Simulation summary

We ran PBEsol on r2SCAN geometries on In on Ta's site in TaN (P-62m) (the lowest of the inequivalent sites) (remark: not checked against measurements; may not be converged with the cell's size) and found that its solution energy (against bulk In and bulk Ta) is 3.95 eV. We ran ωB97M-V/SMD//B3LYP-D4 on the intermediate of the Zr(OH)F₂-OZr(OH)₃ + HCl reaction (ZrO₂ cluster model, Zr–O cleavage, in water) (3 further explicit waters, etchant at 1 mol/L, its parts already together, a path on which the metal first binds the new group; at this point: with the bond whole and a new group other than water on the metal) and found that its Zr-O Wiberg bond order (bond to the leaving group) is 0.48, its intrinsic atomic orbital charge on the central Zr is 1.75 e, its intrinsic atomic orbital charge on the leaving O is -0.82 e and its Zr-Cl Wiberg bond order (new bond) is 0.61. We ran HSE06 on a P-for-O substitution in normal spinel magnesium aluminum oxide (remark: the host's gap may be too narrow; not checked against measurements) and found that its transition level above valence band (+3/+1) is 2.73 eV, its transition level below conduction band (+3/+1) is 4.45 eV, its transition level above valence band (+1/0) is 3.24 eV, its transition level below conduction band (+1/0) is 3.94 eV, its transition level above valence band (0/-1) is 3.95 eV and its transition level below conduction band (0/-1) is 3.23 eV. When one Ar atom in amorphous-phase TiSi₂O₆ is calculated with transition-state theory on r2SCAN+rVV10 (remark: not checked against measurements; a learned potential made the glass; uncertain by an order of magnitude or more; a real film may be far more permeable), the log10 of the permeability in mol/(m s Pa) (dilute gas, 25 °C, median over 5 cells) is -36.6, the log10 of the permeability in mol/(m s Pa) (dilute gas, 200 °C, median over 5 cells) is -28.4, the log10 of the permeability in mol/(m s Pa) (dilute gas, 400 °C, median over 5 cells) is -24.2 and the log10 of the permeability in mol/(m s Pa) (dilute gas, 900 °C, median over 5 cells) is -19.9.